Simulation summary

TiAgAu (space group I4mm), on the lattice of TiPtAu by WC => calculated energy gap 0.00 eV